Compound  Space group  System  Theory  Result
Sn$_2$Si$_4$C$_5$Ge  #3  neutral carbon-site vacancy (VC) (site 1 of 3), 24-atom supercell  HSE06  average outward breathing displacement of the defect's nearest neighbours 0.008 angstrom; maximum host-atom displacement Δr$_{max}$ 0.276 angstrom
Sc$_3$Sb$_2$S  #164  neutral antimony on the scandium site (SbSc) (next to 6 Sb), 24-atom supercell  r2SCAN  average outward breathing displacement of the defect's nearest neighbours 0.043 angstrom; maximum host-atom displacement Δr$_{max}$ 0.106 angstrom
InAlO$_3$(11$\bar{2}$0) surface  #161  5.1 Å thin film  r2SCAN  ionization potential 6.62 eV
HfPtGa$_6$  #166  -  HSE06  c$_{33}$ 107.7 GPa; c$_{44}$ 33.32 GPa; isotropic Poisson ratio (VRH) 0.283
TlO$_3$Cl  #160  -  HSE12  electron effective mass 0.60 m_e
Na$_4$SnSe$_4$(001) surface  #114  10.9 Å thin film  r2SCAN  mean nearest-neighbor separation 2.706 angstrom; z$_{max}$ − z$_{min}$ of the slab's atomic positions 10.06 angstrom; minimum atomic pair distance r$_{min}$ 2.520 angstrom
Hf3P  I-4  (110) surface, 15.0 Å film  r²SCAN+SOC  computed energy band gap 0.00 eV
MgZn$_3$Se$_3$Te(11$\bar{2}$0) surface  #156  10.3 Å thin film  HSE06  surface energy σ 0.29 J/m2